Calculated properties

triclinic Ca2Cu(PO4)2 (space group #2)
functional: r2SCAN+U
modulus of rigidity: 27 GPa
elastic modulus: 73 GPa